Computed values

HSE06 hybrid DFT predicts that vanadium substituting for boron in zinc-blende boron nitride (charge -1, spin 3/2, about C3v symmetry, nucleus: B with 4 N at 1.50 to 1.59 Å, 2.57 Å from the atom with the most spin, mean of 3 alike) (remark: in a test radical the isotropic part was over 25% off the all-electron value) has a ¹¹B isotropic HFCC of 3.07 MHz and a b(¹¹B) (A∥ = a + 2b) of 1.35 MHz.